Calculated properties

| formula | space group | theory | ΔEf [eV per atom] |
|---|---|---|---|
| BiZnInS4 | Imma | r²SCAN | -0.6 |